[r²SCAN+rVV10] C6Cs (space group R-3m, No. 166): mass density = 3.62 g/cm3, decomposition energy ΔEd (compound minus competing phases) = -7 meV atom⁻¹, cohesive energy of the solid = 6.81 eV atom⁻¹, D(EF) = 0.22 per eV per atom
[DFT (r2SCAN)] BiTe17Zr9 (space group P3m1, No. 156): mass density = 6.13 g/cm3, decomposition energy ΔEd (compound minus competing phases) = 28 meV atom⁻¹, cohesive energy of the solid = 4.41 eV atom⁻¹, D(EF) = 0.21 per eV per atom
[r²SCANh] Nd2Ir2O7 (neodymium iridate) (space group Fd-3m, No. 227): mass density = 9.34 g/cm3, decomposition energy ΔEd (compound minus competing phases) = -2 meV atom⁻¹
[DFT (r2SCAN)] CsLaSi4 (space group P-3m1): mass density = 4.13 g/cm3, cohesive energy of the solid = 4.21 eV atom⁻¹, D(EF) = 0.198 per eV per atom